Compound & Space group & Case & Method & Result \\
\hline
MgScZr & I4mm & (110) surface, 11.3 Å film & EV93 & D(E) averaged from about 0.2 eV below to about 0.2 eV above E$_F$ 1.160 states/eV per atom \\
BaFeSi$_3$ & I4mm & (100) facet, 10.6 Å thick & DFT-PBEsol & magnetization M 0.18 μB per atom \\